First-principles data

Crystal; Symmetry; Case; Functional; Remark; Result; expt.
PbZn2SnTe4; Pmmm; -; HSE06 hybrid DFT; doubtful: it includes the strain energy of another functional's geometry; E_form -0.24 eV/atom; -
Hf3Zr3VBi2; P-62m; -; PET-OMat-S (machine-learned potential); -; "shear modulus (VRH average) 42.72 GPa; VRH-averaged elastic modulus E 111.4 GPa; C11 148.5 GPa; C12 81.59 GPa; C13 68.05 GPa; C33 127.8 GPa"; -
ScAgCr2O8; I-4m2; -; r2SCAN meta-GGA; -; calculated E_g^dir 0.683 eV; -
NaHCl2; Pnnm; +4.5% strain along [010], no Poisson relaxation; TASK; doubtful; average electron effective mass 2.03 m0; -
Mg3Lu4Al; P4/mmm; -; AM05; -; D(E) averaged from about 0.2 eV below to about 0.2 eV above E_F 0.825 states/eV per atom; -
TiSiC2; P63mc; -; GW (G₀W₀@PBEsol); -; calculated electronic band gap 1.68 eV; -
D019 Fe3Ga; P63/mmc; -; r2SCAN meta-GGA; -; "D(E) averaged from about 0.2 eV below to about 0.2 eV above E_F 0.498 states/eV per atom; spin polarization around the Fermi energy -31.64 %; largest local spin magnetic moment μ_spin 2.508 Bohr magnetons"; Fe3Ga (Fm-3m): ordered moment 1.5 μB (for Fe, 298 K, site A)
Ti4CoCu8Al3; P4/mmm; (001) in-plane biaxial strain of +1.6%; PET-OMat-S (machine-learned potential); -; "strain energy E_s 0.998 meV atom⁻¹; ⟨σ_∥⟩ (tension positive) 0.724 GPa"; -
CrGa; Fd-3m; -; r2SCAN+rVV10; -; E_form 0.06 eV/atom; -
Rb2SrSn2S4; C2/m; (001) in-plane biaxial strain of +2%; evGW@r2SCAN; -; calculated E_g^dir 2.181 eV; -
UCu2Si2; P4/nmm; -; HSE06 hybrid DFT; doubtful: it includes the strain energy of another functional's geometry; E_form -0.47 eV/atom; -
PuIn2; Cmmm; -; r2SCAN meta-GGA; "not the ground state; doubtful: it relaxed to a cell whose proportions differ from the given one's by over 8%"; V/N 25.9 Å3/atom; -
Nb2NiAl3; R-3m; -; DFT-LDA; doubtful: it includes the strain energy of another functional's geometry; E_form -0.50 eV/atom; -
Rb2CuAuCl2Br4; I4/mmm; -; HSE06 hybrid DFT; doubtful: two programs disagree under PBEsol; calculated electronic band gap 1.21 eV; -
Mg2SnSiAs4; I-4; (100) in-plane biaxial strain of +2%; DFT (PBEsol); -; "m_h* (harmonic average over directions) 0.182 m0; median of the optical transition energies 3.419 eV; strain energy E_s 4.376 meV atom⁻¹; ⟨σ_∥⟩ (tension positive) 1.359 GPa"; -
HfZrSiO6; P3m1; -; r2SCAN+rVV10; -; average electron effective mass 1.53 m0; -
CaCu4SbAs; Cmmm; -; WC; -; V/N 16.5 Å3/atom; -
Ba2Sc2Sn2O; I4/mmm; -; DFT (PBEsol); without LO-TO splitting; highest optical phonon frequency at Γ 315 cm⁻¹; -
LiCoSe2; R-3m; -; PET-OMat-S (machine-learned potential); -; E_form -0.59 eV/atom; -
Fe5Ge2; Ibam; (001) in-plane biaxial strain of +1%; DFT (PBEsol); -; "length of lattice vector a 5.719 Å; unit-cell parameter b 11.25 Å; c 5.208 Å; density 8.416 g/cm3; average nearest-neighbor distance 2.444 Å; shortest center-to-vertex distance in the Fe coordination polyhedron 2.438 Å"; -
hcp Ru; P63/mmc; +0.75% uniaxial strain along [11-20]; HSE06 hybrid DFT; -; "D(E) averaged from about 0.2 eV below to about 0.2 eV above E_F 0.599 states/eV per atom; avg. Fermi velocity v_F 9.053 10⁵ m/s"; -
CaCoS2O8; C2/m; under uniaxial strain of -1% in the [100] direction; GW (G₀W₀@HSE06); -; calculated electronic band gap 7.73 eV; -
Ru2PdNi3GeSi2; Amm2; Amm2 order with 33% unlike pairs; PET-OMat-S (machine-learned potential); -; total energy with respect to the Amm2 configuration with 67% unlike-atom pairs -10.89 meV atom⁻¹; -
Cs2CdSnTeSe3; Cm; on the lattice of Cs2ZnSnTeSe3; r2SCAN meta-GGA; -; average electron effective mass 0.55 m0; -
ScHfCoZn; P4mm; alternating spin-up and spin-down (110) planes; DFT (PBEsol); -; calculated electronic band gap 0.00 eV; -
hcp Fe; P63/mmc; spins up-up-down; MGGAC; -; "D(E) averaged from about 0.4 eV below to about 0.4 eV above E_F 0.877 states/eV per atom; spin polarization around the Fermi energy -12.22 %; largest local spin magnetic moment μ_spin 2.418 Bohr magnetons"; Fe (γ, Fm-3m): ordered moment 0.7 μB (for Fe, neutron diffraction)
RbK5As2; P3m1; -; MACE-MPA-0 (machine-learned potential); -; bulk modulus B 15 GPa; -
Li3BiTe4; I4/mmm; -; optB88-vdW; -; calculated electronic band gap 0.00 eV; -
Mg3HgTeSe3; Imm2; -; DFT (PBEsol); -; V/N 28.4 Å3/atom; -
Zn5S2SeTe2; C2/m; -; EV93; -; D(E) averaged from about 0.2 eV below to about 0.2 eV above E_F 0.122 states/eV per atom; -
MgAg2SnS4; I222; -; DFT (PBEsol); -; V/N 22.1 Å3/atom; -
ZrPdSi; Pnma; -; rSCAN; doubtful: it includes the strain energy of another functional's geometry; E_form -1.05 eV/atom; -